First-principles data

crystal; symmetry; method; density of states N(E) averaged over approximately EF ± 0.2 eV [states/eV per atom]
Ni3Si (nickel silicide); P6_3/mmc, hexagonal; WC; 0.600